{"formula": "Bi3Rh", "sg": "No. 204", "xc": "r2SCAN+rVV10", "mean Bader basin volume (Rh) [Å³]": 20.6, "mean Bader basin volume (Bi) [Å³]": 30.3}
{"formula": "LaFe4Cm3O12", "sg": "No. 6", "xc": "r2SCAN+U", "mean Bader basin volume (La) [Å³]": 17.2, "mean Bader basin volume (Fe) [Å³]": 7.3, "mean Bader basin volume (Cm) [Å³]": 16.4, "mean Bader basin volume (O) [Å³]": 11.9}
{"formula": "Nb2O7SrTl2", "sg": "No. 12", "xc": "r2SCAN+rVV10", "mean Bader basin volume (Tl) [Å³]": 26.1, "mean Bader basin volume (Sr) [Å³]": 15.6, "mean Bader basin volume (Nb) [Å³]": 8.9, "mean Bader basin volume (O) [Å³]": 13.3}
{"formula": "Cu2Al", "sg": "P-3m1", "xc": "DFT-r2SCAN", "mean Bader basin volume (Cu) [Å³]": 14.8, "mean Bader basin volume (Al) [Å³]": 7.3}
{"formula": "Cs2Sr2PuO6", "sg": "C2/m", "xc": "r2SCAN+U", "mean Bader basin volume (Cs) [Å³]": 34.4, "mean Bader basin volume (Sr) [Å³]": 17.7, "mean Bader basin volume (Pu) [Å³]": 14.2, "mean Bader basin volume (O) [Å³]": 17.5}
{"formula": "Mo3Si3W2", "sg": "No. 72", "xc": "DFT-r2SCAN", "mean Bader basin volume (W) [Å³]": 15.4, "mean Bader basin volume (Mo) [Å³]": 14.2, "mean Bader basin volume (Si) [Å³]": 13.5}
{"formula": "Np2PuS6Tl2", "sg": "No. 12", "xc": "r2SCAN+rVV10", "mean Bader basin volume (Tl) [Å³]": 32.0, "mean Bader basin volume (Np) [Å³]": 20.4, "mean Bader basin volume (Pu) [Å³]": 19.8, "mean Bader basin volume (S) [Å³]": 30.5}
{"formula": "C4H8N2O5", "sg": "P21/c", "xc": "r2SCAN+rVV10", "mean Bader basin volume (C) [Å³]": 5.7, "mean Bader basin volume (H) [Å³]": 2.8, "mean Bader basin volume (O) [Å³]": 17.7, "mean Bader basin volume (N) [Å³]": 13.3}
{"formula": "CoCuHf6", "sg": "No. 139", "xc": "DFT-r2SCAN", "mean Bader basin volume (Hf) [Å³]": 19.4, "mean Bader basin volume (Co) [Å³]": 19.0, "mean Bader basin volume (Cu) [Å³]": 18.1}
{"formula": "Mg3RuZn8", "sg": "P3m1", "xc": "DFT-r2SCAN", "mean Bader basin volume (Mg) [Å³]": 6.2, "mean Bader basin volume (Ru) [Å³]": 22.5, "mean Bader basin volume (Zn) [Å³]": 17.3}
{"formula": "NiSnBi", "sg": "R-3m", "xc": "r2SCAN+rVV10", "mean Bader basin volume (Ni) [Å³]": 15.5, "mean Bader basin volume (Sn) [Å³]": 21.2, "mean Bader basin volume (Bi) [Å³]": 31.7}
{"formula": "Al11Ga3", "sg": "No. 71", "xc": "DFT-r2SCAN", "mean Bader basin volume (Ga) [Å³]": 21.2, "mean Bader basin volume (Al) [Å³]": 16.7}
{"formula": "B6Ba3H2O13", "sg": "No. 7", "xc": "DFT-r2SCAN", "mean Bader basin volume (Ba) [Å³]": 24.5, "mean Bader basin volume (H) [Å³]": 1.6, "mean Bader basin volume (B) [Å³]": 1.3, "mean Bader basin volume (O) [Å³]": 14.8}
{"formula": "CaGa2O12Se4", "sg": "No. 2", "xc": "DFT-r2SCAN", "mean Bader basin volume (Ca) [Å³]": 12.8, "mean Bader basin volume (Ga) [Å³]": 7.0, "mean Bader basin volume (Se) [Å³]": 14.1, "mean Bader basin volume (O) [Å³]": 14.0}
{"formula": "F8Na3Nb", "sg": "No. 15", "xc": "DFT-r2SCAN", "mean Bader basin volume (Na) [Å³]": 8.2, "mean Bader basin volume (Nb) [Å³]": 8.1, "mean Bader basin volume (F) [Å³]": 14.2}
{"formula": "BaGe2Pd2", "sg": "No. 129", "xc": "DFT-r2SCAN", "mean Bader basin volume (Ba) [Å³]": 24.5, "mean Bader basin volume (Pd) [Å³]": 21.4, "mean Bader basin volume (Ge) [Å³]": 19.3}
{"formula": "BaCo2Fe6O24Sr7", "sg": "No. 38", "xc": "r2SCAN+U", "mean Bader basin volume (Ba) [Å³]": 19.4, "mean Bader basin volume (Sr) [Å³]": 15.0, "mean Bader basin volume (Co) [Å³]": 7.2, "mean Bader basin volume (Fe) [Å³]": 6.6, "mean Bader basin volume (O) [Å³]": 11.7}
{"formula": "TiTa5Ru6", "sg": "Immm", "xc": "DFT-r2SCAN", "mean Bader basin volume (Ti) [Å³]": 8.9, "mean Bader basin volume (Ta) [Å³]": 13.6, "mean Bader basin volume (Ru) [Å³]": 18.2}
{"formula": "AuCu2Zn2", "sg": "No. 12", "xc": "DFT-r2SCAN", "mean Bader basin volume (Cu) [Å³]": 12.2, "mean Bader basin volume (Au) [Å³]": 19.5, "mean Bader basin volume (Zn) [Å³]": 11.9}
{"formula": "Zn11Zr", "sg": "No. 141", "xc": "DFT-r2SCAN", "mean Bader basin volume (Zr) [Å³]": 17.7, "mean Bader basin volume (Zn) [Å³]": 14.4}
{"formula": "La3Ga5SnO14", "sg": "P321", "xc": "DFT-r2SCAN", "mean Bader basin volume (La) [Å³]": 18.9, "mean Bader basin volume (Ga) [Å³]": 8.4, "mean Bader basin volume (Sn) [Å³]": 9.8, "mean Bader basin volume (O) [Å³]": 14.1}
{"formula": "FeNi6Pt12", "sg": "No. 148", "xc": "DFT-r2SCAN", "mean Bader basin volume (Fe) [Å³]": 9.4, "mean Bader basin volume (Ni) [Å³]": 10.2, "mean Bader basin volume (Pt) [Å³]": 16.2}
{"formula": "Ba3STe2", "sg": "No. 71", "xc": "r2SCAN+rVV10", "mean Bader basin volume (Ba) [Å³]": 29.3, "mean Bader basin volume (Te) [Å³]": 54.0, "mean Bader basin volume (S) [Å³]": 41.5}
{"formula": "GeSr2Te4", "sg": "No. 40", "xc": "r2SCAN+rVV10", "mean Bader basin volume (Sr) [Å³]": 21.2, "mean Bader basin volume (Ge) [Å³]": 19.4, "mean Bader basin volume (Te) [Å³]": 46.3}
{"formula": "Bi2O5S", "sg": "No. 1", "xc": "DFT-r2SCAN", "mean Bader basin volume (Bi) [Å³]": 19.1, "mean Bader basin volume (S) [Å³]": 9.0, "mean Bader basin volume (O) [Å³]": 13.8}
{"formula": "Ag2MoPd9", "sg": "No. 123", "xc": "DFT-r2SCAN", "mean Bader basin volume (Mo) [Å³]": 13.2, "mean Bader basin volume (Pd) [Å³]": 15.5, "mean Bader basin volume (Ag) [Å³]": 15.1}
{"formula": "B2Fe5SiZr2", "sg": "No. 6", "xc": "DFT-r2SCAN", "mean Bader basin volume (Zr) [Å³]": 12.0, "mean Bader basin volume (Fe) [Å³]": 11.7, "mean Bader basin volume (Si) [Å³]": 14.4, "mean Bader basin volume (B) [Å³]": 9.1}
{"formula": "BiCu2AlSe4", "sg": "I-42m", "xc": "r2SCAN+rVV10", "mean Bader basin volume (Bi) [Å³]": 28.7, "mean Bader basin volume (Cu) [Å³]": 15.6, "mean Bader basin volume (Al) [Å³]": 6.5, "mean Bader basin volume (Se) [Å³]": 31.7}
{"formula": "AlTiZn6", "sg": "No. 65", "xc": "DFT-r2SCAN", "mean Bader basin volume (Ti) [Å³]": 11.3, "mean Bader basin volume (Zn) [Å³]": 15.9, "mean Bader basin volume (Al) [Å³]": 11.0}
{"formula": "KPrS2", "sg": "No. 166", "xc": "r2SCAN+rVV10", "mean Bader basin volume (K) [Å³]": 21.1, "mean Bader basin volume (Pr) [Å³]": 20.0, "mean Bader basin volume (S) [Å³]": 35.3}
{"formula": "AuO6Se2Sr", "sg": "No. 15", "xc": "DFT-r2SCAN", "mean Bader basin volume (Sr) [Å³]": 17.5, "mean Bader basin volume (Au) [Å³]": 21.8, "mean Bader basin volume (Se) [Å³]": 15.3, "mean Bader basin volume (O) [Å³]": 16.0}
{"formula": "CuY2", "sg": "No. 62", "xc": "DFT-r2SCAN", "mean Bader basin volume (Y) [Å³]": 19.9, "mean Bader basin volume (Cu) [Å³]": 34.7}